Computed values

Formula & System & Functional & Remark & Result \\
\hline
gas-phase dissociative electron attachment e⁻ + TaMeCl → TaMe + Cl⁻ & - & PBE0-D3(BJ)//ωB97X-D3(BJ) & not checked against measurements; a ground state's spin is unsure & thermodynamic threshold (T = 0 K) 1.47 eV \\
nitrogen-on-oxygen substitutional defect in InGaZnO4 (amorphous, low density, 4.75 g/cm³) & avg. over sites & HISS & a learned potential made the glass; not checked against measurements, and a related check on crystals missed; a single hole may be bound too weakly & Ec − ε(1+/0) 1.75 eV; Ec − ε(0/1-) 0.90 eV; ε(1+/0) − Ev 1.72 eV; ε(0/1-) − Ev 2.56 eV \\
fcc Ir(100) with one adsorbed Ir atom per cell & surface cell area 118 Å² & PBEsol+SOC + Boltzmann transport & the same calculation in r2SCAN missed its lab check & fraction of drift momentum lost in surface scattering, 1 - p (0 if specular) 0.514; surface-scattering contribution to the resistivity–thickness product per surface, thick-film limit 3.95 μΩ cm nm; defect cross-section for diffuse scattering 29.0 Å²; excess ρ·t over the clean surface for a normalized defect density of 1 nm⁻² 2.23 μΩ cm nm \\
reaction SbOCl2(g) + e⁻ → SbCl2(g) + O⁻(g) & - & ωB97M-V//ωB97X-D3(BJ) & not checked against measurements & thermodynamic threshold (T = 0 K) 1.47 eV \\
the reaction Ta(NH)F3* → TaF3* + NH* on N-terminated ε-TaN(10-11) & - & r²SCAN+rVV10//rev-vdW-DF2 & this method puts whole depositions too far uphill & ΔE_rxn (species adsorbed separately) 0.14 eV \\
polar orthorhombic ZrO2 (space group 29) with cation-site Ba at 3.12% and compensating O vacancies on 1.56% of the O sublattice & (001) film with εxx = εyy = -1% in the film plane, one quasirandom Zr31BaO63 supercell, monodomain, index 1 for the long axis, index 3 for the polarization direction relative to fluorite & DFT (PBEsol) & not checked against measurements & piezoelectric tensor component e33 -1.25 C/m²; piezoelectric tensor component e31 -1.10 C/m²; piezoelectric tensor component e32 -1.93 C/m²; piezoelectric tensor component e15 -0.15 C/m²; piezoelectric tensor component e24 0.74 C/m² \\
the gas-phase ion-pair formation e⁻ + IrCl2Br → IrCl2⁺ + Br⁻ + e⁻ & - & ωB97M-V//ωB97X-D3(BJ) & not checked against measurements & thermodynamic threshold (T = 0 K) 8.65 eV \\
gaseous SiMeBr & name: bromo(methyl)silicon & r²SCAN-D4//ωB97X-D3(BJ) & not checked against measurements & vertical ionization potential 8.61 eV; IP_ad 8.19 eV; VEA 0.97 eV; EA_ad 1.16 eV; vertical detachment energy (VDE) of the anion 1.30 eV \\
polar orthorhombic (Pca21) ZrO2 with Ce on 9.38% of the cation sites & stress-free, one quasi-random Zr29Ce3O64 cell, uniform polarization reversal through the tetragonal structure & r²SCAN+rVV10 & - & transition-state volume per cation 34.64 Å3; calculated energy gap (at the transition state) 2.51 eV \\
gaseous TiCl2(NMe2) & name: dichloro(dimethylamido)titanium & binary-encounter-Bethe (BEB) theory on Hartree-Fock orbitals with an ωB97M-V threshold & not checked against measurements; its ionization threshold is unsure; Hartree-Fock's electronic state may differ from DFT's & total electron-impact ionization cross section Q_ion(8 eV) 0.00367 Å²; total electron-impact ionization cross section Q_ion(10 eV) 0.200 Å²; total electron-impact ionization cross section Q_ion(12 eV) 0.468 Å²; total electron-impact ionization cross section Q_ion(15 eV) 2.08 Å²; total electron-impact ionization cross section Q_ion(20 eV) 5.86 Å²; total electron-impact ionization cross section Q_ion(30 eV) 11.2 Å² \\
amorphous HfO2 with 6.7 OH per nm² & FC6H4NH2 adsorbed, 1.19 nm² cell & optB88-vdW//r²SCAN+rVV10 & not checked against measurements; one patch of a glass that a learned potential made & E_ads of the molecule (negative = bound) -1.43 eV \\
bond cleavage in MoO2Br* yielding MoO2* and Br* on the Mo/N-terminated (001) facet of β-phase Mo2N & - & harmonic transition-state theory on r²SCAN+rVV10//rev-vdW-DF2 & the same calculation in rev-vdW-DF2 missed its lab check on barriers; the barrier may be too low, as DFT didn't follow the whole path & log10 of the forward rate constant in s⁻¹ at 200 °C 5.9; log10 of the forward rate constant in s⁻¹ at 300 °C 7.1; log10 of the forward rate constant in s⁻¹ at 400 °C 7.9; log10 kb (s⁻¹ per site, unit coverages) at 300 °C 1.4 \\